Simulation summary

compound  space group  functional  remark  result
tetragonal TiSiSe  P4/nmm, tetragonal  r²SCAN  doubtful: it relaxed to a cell whose proportions differ from the given one's by over 8%  volume per atom 17.4 Å^3/atom
LuCuSb2  P4/nmm  r2SCAN+SOC  -  E_form -0.57 eV per atom
kesterite Ag₂ZnSiS₄  -  PET-MAD-S 1.6 (machine-learned potential)  -  softest optical mode frequency at q = 0 (negative if unstable) 28.14 1/cm
triclinic C₆H₄F₄Br₂As₂  P-1, triclinic  r2SCAN+D3(BJ)  -  volume per atom 16.1 Å^3/atom